Simulation summary

- Zr at the Σ11 (113)[1-10] symmetric tilt grain boundary in fcc Rh, one solute atom per 0.84 nm²: RPBE (remark: the same calculation in r2SCAN missed its lab check) segregation energy at the most stable site, relative to a substitutional site in bulk Rh (negative = favorable segregation) -0.26 eV
- Sn at the coincidence interface of Rh(111) with cubic (3C) SiC(111) terminated by Si, solute on an Rh site 1.0 Å from the interface, one per 0.75 nm², 4:3 cell match, 30° rotation, SiC strain 0.7% and 0.7%: r²SCAN (remark: not checked against measurements; an idealized interface, with no sites tried inside the SiC) impurity segregation energy with respect to the substitutional position in bulk Rh (negative = attractive) 0.01 eV
- Zn at the coincidence-site interface joining Rh(111) to TiN(001), area per solute 1.00 nm², supercell with 16:11 surface cells, rotation angle 4.3°, in-plane strains in TiN of 2.4% and -0.8%: RPBE (remark: not checked against measurements; an idealized interface, with no sites tried inside the TiN) segregation energy at the most stable site, relative to a substitutional site in bulk Rh (negative = favorable segregation) -0.18 eV